First-principles data

| formula | symmetry | method | result |
|---|---|---|---|
| VZn | Pm3̄m | DFT (PBE) | highest magnetic moment on any atom 1.19 Bohr magnetons; net magnetization 0.00 T; unsigned degree of spin polarisation at E_F 0.0 %; E(lowest non-FM order) − E(FM) -16 meV per magnetic atom |
| Ca3SiN | Pm-3m | r2SCAN meta-GGA | magnetization M 0.1 μB per atom |